Calculations on tin zirconium titanium oxide (Sn$_{2}$ZrTiO$_{6}$) [P4mm] with HSE06 yield a calculated energy band gap of 2.13 eV.